Calculated properties

PBEsol+SOC run on NpPt in Cmcm, (010) surface, 5.1 Å film (remark: doubtful: differences from other cells or methods may come from unequal k-meshes, smearings or other settings) finished: DOS near EF (about ±0.2 eV) = 3.033 states/eV per atom, maximum spin magnetic moment on a single atom = 3.479 μB, largest magnitude of the atomic orbital moment μL = 3.583 μB